crystal & space group & system & functional & remark & calculated energy band gap [eV] & lab value \\
\hline
MoS2 & - & sheet, on the lattice of MoSe2 & HSE06 & - & 1.4 & - \\
HfGe3Si2N8 & No. 6 & - & PBE & - & 2.2 & - \\
Cr2BiInO6 & No. 146 & - & PBE & - & 0.8 & - \\
GeSi2N4 & No. 6 & (100) biaxial strain, ε = +1.2% & PBE0@PBE & - & 5.5 & - \\
C & - & nanosheet, uniaxial strain εyy = +1.5%, y in-plane and ⊥ shortest lattice vector & PBEsol & - & 0.0 & - \\
gamma-InSe & No. 160 & +2% [11-20] uniaxial strain & PBE+D3 & doubtful: the gap is so narrow that the bands may be crossed or inverted & 0.1 & unstrained InSe (rhombohedral, R3m): band gap = 1.32 eV (indirect) \\
sphalerite ZnTe & - & (110) biaxial strain, ε = -1% & GW (G0W0@PBE) & - & 2.0 & unstrained ZnTe (F-43m): band gap = 2.3 eV (300 K) \\
ordered In0.75Ga0.25N & No. 156 & (10-10) plane strained biaxially by +3.6%, remaining dimensions unchanged & LAK & doubtful: so small a gap may close between the k-points & 0.1 & - \\
TiSrO3 & No. 194 & +2% [1-100] uniaxial strain & r2SCAN & - & 2.2 & unstrained TiSrO3 (cubic perovskite, Pm-3m): band gap = 3.1 eV \\
Zn5MgO6 & No. 157 & (0001) biaxial strain, ε = -1.5% & HSE06@PBE & - & 2.9 & - \\
Li7TaSe6 & R3 & - & HSE06@PBE & - & 1.7 & - \\
GeSi2O6 & No. 5 & -1.2% [001] uniaxial strain & LDA & - & 4.6 & - \\
anatase-type ZrO2 & I41/amd & +3% uniaxial strain along [001], other dimensions held & WC & - & 4.0 & unstrained ZrO2 (monoclinic, P21/c): band gap = 5.83 eV (direct) \\
Bi2S3 & - & nanosheet, both in-plane lattice constants changed by +3.6% & HSE06@PBE & - & 1.4 & - \\
Ba2NF & No. 164 & - & HSE06@PBE & - & 2.6 & - \\
Ge2InSbTe5 & No. 156 & +1.6% [1-100] uniaxial strain & r2SCAN & - & 0.0 & - \\
SnBr4 & No. 14 & - & HSE06@PBE & - & 3.7 & - \\
TiMo2 & Fmmm & +0.5% biaxial strain in the (010) plane & PBE & - & 0.0 & - \\
marcasite-type RuAs2 & - & pressurized to 16 GPa & HSEsol & - & 1.1 & RuAs2 (Pnnm) at ambient pressure: band gap = 0.8 eV \\
Al2CoTa & No. 69 & uniaxial strain ∥ [010]: +1.6%, transverse dimensions constant & PBEsol & - & 0.0 & - \\
TaLuO4 & No. 65 & - & GW (G0W0@PBE) & doubtful: the result may have an error that comes from the set-up or the analysis & 2.7 & - \\
TiZrHf2O8 & No. 21 & +1.6% [001] uniaxial strain & PBEsol & - & 3.0 & - \\
Nb2TaC3 & No. 71 & at the lattice parameters of TaNb2N3 & r2SCAN+rVV10 & - & 0.0 & - \\
BiSb3STe2Se3 & No. 8 & - & HSE03 & - & 0.4 & - \\